Simulation summary

sodium silver fluoride (NaAgF₂) (space group R-3m, No. 166), Hg-for-Na substitution, 1 in 7 / r2SCAN+D4 (remark: doubtful) / net spin magnetic moment per cell 0.481 Bohr magnetons / highest spin magnetic moment among all atomic sites 0.103 Bohr magnetons
cesium uranium oxide (Cs₂UO₄) (space group I4/mmm, No. 139), (100) surface, 8.7 Å film / PBEsol+U / conduction band minimum below the vacuum level 1.51 eV
strontium iridium silicide (SrIrSi) (space group P2₁3, No. 198), (001) surface, 9.7 Å film / SOGGA / vacuum work function 2.20 eV
TiAl3 (space group I4/mmm), Nb substituting for Ti (site 2 of 2), 12.5% Nb / r²SCAN / density of states N(E) averaged over approximately EF ± 0.4 eV 0.335 states/eV per atom
MgCdS2 (space group R3m), (11-20) surface, 8.1 Å film / HSE / calculated bandgap 3.29 eV
titanium aluminum nitride (Ti₂AlN) (space group P6₃/mmc, No. 194) / HSE / calculated bandgap 0.00 eV; vs experiment: band gap 0 eV (MAX phase, a metal, no gap)
Mg₂WRh₃ intermetallic (space group P4/mmm, No. 123), Zn-for-Mg substitution, 1 in 8 / GGA-PBEsol / energy of substitution -0.08 eV
BaBi₄O₆Br₂ (space group I4/mmm, No. 139), neutral native O interstitial, 26-atom cell / r2SCAN+D3(BJ) / largest atomic shift in the host crystal 2.193 angstrom
tungsten vanadium tin sulfide (W₂VSnS₈) (space group Cm, No. 8), Ta-for-W substitution (site 1 of 2), 1 in 4 / rVV10 / energy of substitution -1.00 eV
LaNiRhSn₂ intermetallic (space group P4/nmm, No. 129) / r2SCAN+rVV10 / cell volume per atom 20.6 A^3/atom
scandium platinum germanide (ScPt₂Ge) (space group Cmcm, No. 63) / r²SCAN / density of states N(E) averaged over approximately EF ± 0.4 eV 0.283 states/eV per atom / Hill-averaged shear modulus GH 61.62 GPa / E_Hill 165.0 GPa / Poisson's ratio from the Hill-averaged bulk and shear moduli 0.339 / longitudinal sound velocity vl (polycrystalline) 4.467 km/s / vt (polycrystal) 2.205 km/s
SrMgAl3 (space group I-4m2), neutral Al vacancy (4-fold site), 45-atom cell, from the pure elements / HSE (remark: doubtful: it includes the strain energy of another functional's geometry) / formation energy E_f 2.17 eV
Zn5SSe2Te2 (space group Cm) / HSE / calculated bandgap 1.95 eV
Sb₂OS₂(110) slab (space group Cmc2₁, No. 36), 14.8 Å film / mTASK / calculated minimum direct band gap 2.384 eV
RhCoAl₂ intermetallic (space group Fm-3m, No. 225), (110) surface, 16.4 Å film / HSE / vacuum work function 4.85 eV
hafnium zirconium niobium nitride (HfZrNbN₃) (space group P-6m2, No. 187) / HSE / density of states N(E) averaged over approximately EF ± 0.4 eV 0.151 states/eV per atom